Calculated properties

HSE06 on r2SCAN geometries gives a Zn atom (bonded to 4 O; 3.32 Å from the defect) at an O vacancy (charge +2; the missing O was bonded to 1 In and 3 Zn; nearest metals Zn at 2.0 Å, In at 2.2 Å, Zn at 2.4 Å, Zn at 2.7 Å and Zn at 3.3 Å) in amorphous InGaZnO4 (remark: such values missed their lab check; a learned potential made the glass; includes a lasting rearrangement of the glass; the sign means little, as η is near 1) a quadrupole coupling C_Q of ⁶⁷Zn of 29.4 MHz.